DFT results

crystal  functional  remark  reaction energy relative to isolated adsorbed species, without coadsorbate interactions [eV]
CH2CH(a) → CH2C(a) + H(a) on the Mo(321) facet  rev-vdW-DF2  not checked against measurements  -0.52
the reaction CH2C(C)C(CH2)O* → CH2CO* + CH2CC* on Ru(10-11)  rev-vdW-DF2  not checked against measurements  -0.21